formula & space group & system & theory & mean nearest-neighbour distance [angstrom] & film thickness (nucleus to nucleus) [angstrom] & min. internuclear distance [angstrom] \\
\hline
ScCr2Te4 & C2/m & (001) surface, 12.2 Å film & r2SCAN meta-GGA & 2.709 & 11.93 & 2.618 \\
ZrRu$_2$Si$_2$(100) slab & No. 139 & 4.1 Å thick film & r2SCAN meta-GGA & 2.434 & 2.463 & 2.350 \\
MgZnTe$_2$(100) slab & No. 33 & 11.4 Å thick film & HSE06 hybrid DFT & 2.649 & 9.547 & 2.530 \\
Mo2CrRuN4 & P3m1 & (11-20) surface, 4.2 Å film & r2SCAN meta-GGA & 1.926 & 2.964 & 1.805 \\